Calculated properties

Formula	Space group	Theory	Birefringence magnitude	Refractive index	experiment
chalcopyrite AlLiTe<sub>2</sub>	-	r2SCAN, of the electrons alone, at long wavelengths	0.054	2.367	-
K2NiP2	Cmcm	r2SCAN, of the electrons alone, at long wavelengths	0.918	2.720	-
VO2(ClO2)	P1	r2SCAN, of the electrons alone, at long wavelengths	0.480	2.145	-
cubic TlK<sub>2</sub>Sb	Fm-3m	HSE06, of the electrons alone, at long wavelengths	0.000	4.480	-
monoclinic SbTeI	C2/m	r2SCAN, of the electrons alone, at long wavelengths	1.055	3.296	-
monoclinic Sb<sub>2</sub>S<sub>3</sub>	P2<sub>1</sub>/m	r2SCAN, of the electrons alone, at long wavelengths	0.720	3.268	Sb2S3 (amorphous): refractive index 2.943 (at 800 nm, ellipsometry); Sb2S3 (stibnite, Pnma): size of the birefringence 0.75 (single crystal, at 589 nm, difference of two measured principal indices)
RbSO4F	P-1, triclinic	r2SCAN, of the electrons alone, at long wavelengths	0.136	1.532	-
Nd3AgSiS7	P6_3, hexagonal	r2SCAN, of the electrons alone, at long wavelengths	0.032	2.613	-
orthorhombic V<sub>2</sub>UO<sub>8</sub>	Pnma	r2SCAN, of the electrons alone, at long wavelengths	0.132	2.100	-
trigonal Tl<sub>2</sub>O	P-3m1	r2SCAN, of the electrons alone, at long wavelengths	0.266	3.437	-
BiBr	C2/m	r2SCAN, of the electrons alone	0.597	2.911	-
alpha-SnCsBr<sub>3</sub>	-	r2SCAN, of the electrons alone, at long wavelengths	0.000	2.612	-